{"compound": "C3H9ClPb", "space_group": "P2_1/m", "system": "at 4 GPa", "method": "HISS+SOC", "electron band mass [m0]": 0.75}
{"compound": "Ag2MgSiO4", "space_group": "I-4", "system": "at 2 GPa", "method": "SCAN", "electron band mass [m0]": 0.39}
{"compound": "MgSnBr6", "space_group": "P312", "method": "PBEsol", "electron band mass [m0]": 0.17}
{"compound": "C5H8S3", "space_group": "C2/c", "method": "rVV10", "electron band mass [m0]": 2.47}
{"compound": "C18H10Cl2O2Se2", "space_group": "P-1", "system": "at 2 GPa", "method": "HSE06+D3", "remark": "doubtful", "electron band mass [m0]": 4.43}
{"compound": "BaCaAg2Te2F2", "space_group": "P4mm", "method": "r²SCAN", "electron band mass [m0]": 0.27}
{"compound": "rocksaline MgMoN2", "system": "+0.5% uniaxial strain along [11-20]", "method": "LDA", "electron band mass [m0]": 0.58}
{"compound": "C16H10ZnN4O2", "space_group": "P-1", "system": "at 2 GPa", "method": "r²SCAN", "remark": "doubtful", "electron band mass [m0]": 5.61}
{"compound": "TiAs2O6F2", "space_group": "P-3m1", "method": "r²SCAN+D3(BJ)", "remark": "doubtful", "electron band mass [m0]": 0.97}
{"compound": "CaBeAsH", "space_group": "P3m1", "method": "r²SCAN", "electron band mass [m0]": 0.53}
{"compound": "NaHSe", "space_group": "Ama2", "method": "r²SCAN+D3(BJ)", "remark": "doubtful: it relaxed to a cell whose proportions differ from the given one's by over 8%", "electron band mass [m0]": 0.32}
{"compound": "SiO2", "space_group": "P6_322", "method": "PBEsol", "electron band mass [m0]": 0.57, "experiment": "SiO2 (amorphous): electron mass = 0.5 m_e (film, tunnelling effective mass, thermally grown thin oxide, Fowler-Nordheim tunnelling)"}
{"compound": "CF5NS2", "space_group": "P-1", "system": "+2% biaxial strain in the (100) plane", "method": "rev-vdW-DF2", "remark": "doubtful", "electron band mass [m0]": 2.77}
{"compound": "CuC2N3", "space_group": "Cmcm", "method": "r²SCAN+D3(BJ)", "electron band mass [m0]": 0.37}
{"compound": "YSc3In2N6", "space_group": "Amm2", "system": "-2.4% biaxial strain in the (001) plane", "method": "PBEsol", "remark": "doubtful", "electron band mass [m0]": 0.33}
{"compound": "B2SbAs", "space_group": "P-4m2", "method": "PBEsol", "electron band mass [m0]": 0.32}